Simulation summary

NbTaSrBaO6 (F-43m, no. 216) by hybrid DFT (HSE06) => calculated band gap 0.00 eV
yttrium scandium oxide (YSc3O6) (Pmn21, no. 31) by hybrid DFT (HSE06) => calculated band gap 4.28 eV
Li2TeO4 (P4122) by hybrid DFT (HSE06) => calculated band gap 4.18 eV
Co7Cu3 (Amm2) by DFT (r2SCAN) => calculated band gap 0.00 eV
HgCd4S3Se2(010) slab (Imm2, no. 44), slab thickness = 10.5 Å by GW (G0W0 from r2SCAN) => calculated band gap 2.50 eV
YNiSn intermetallic (P-62m, no. 189), (10-10) facet, slab thickness = 6.2 Å by DFT (LDA) => calculated band gap 0.00 eV
calcium nickel antimonide (CaNiSb2) (P4/nmm, no. 129), (100) facet, slab thickness = 6.5 Å by DFT (LDA) => calculated band gap 0.00 eV
Y4N2STeSe (Cm) by AK13 => calculated band gap 2.04 eV
ThIrBi, (110) film, about 7 Å thick, with Sc for the outermost Th by hybrid DFT (HSE06) => calculated band gap 0.00 eV
Ti4CSb2, (001)-oriented film, ≈14-Å-thick layer with the outermost Ti substituted by Sc, indices in the ordered crystal's lattice basis by hybrid DFT (HSE06) => calculated band gap 0.00 eV
barium lead oxide (Ba3Pb5O8) (I4mm, no. 107) by DFT (r2SCAN) => calculated band gap 1.89 eV
Ta2VRu5 (Pbam), (100) surface, 8.0 Å film by DFT (r2SCAN) => calculated band gap 0.00 eV
BaGeAs(11-20) slab (P-6m2, no. 187), slab thickness = 18.3 Å by DFT (r2SCAN) => calculated band gap 0.00 eV
SrMg3Hf2Zr2Sb8 (C2/m) by DFT (r2SCAN) => calculated band gap 0.00 eV
FeCo5Ni2 intermetallic (I4/mmm, no. 139), (100) facet, slab thickness = 5.2 Å by hybrid DFT (HSE06) => calculated band gap 0.00 eV
Bi3NaO4Br2 (Amm2, no. 38) by hybrid DFT (HSE06) => calculated band gap 3.22 eV
YRh2PdGa4 intermetallic (R-3m, no. 166), (11-20) facet, slab thickness = 10.5 Å by HSE12s => calculated band gap 0.00 eV
CdMgSSe(100) slab (Pmn21, no. 31), slab thickness = 6.2 Å by DFT (r2SCAN) => calculated band gap 2.79 eV
CrAl4 intermetallic, (101)-oriented film, ~12 Å slab cut parallel to {215} of the tetragonal parent structure, with Au occupying the outermost Al sites by HSEsol => calculated band gap 0.00 eV
ordered Cd0.5Hg0.5O (C2/m, no. 12) by TPSS => calculated band gap 0.46 eV
K2PtH4 (P42/mnm), (100) surface, 11.1 Å film by hybrid DFT (HSE06) => calculated band gap 4.14 eV
MgPb2GeSe3S (Pmm2, no. 25) by LMBJ => calculated band gap 0.73 eV
SrCaPtAl intermetallic (R3m, no. 160), (11-20) facet, slab thickness = 10.8 Å by hybrid DFT (HSE06) => calculated band gap 0.00 eV
LuAgTe2 (P-421m), (100) surface, 3.4 Å film by DFT (r2SCAN) => calculated band gap 1.19 eV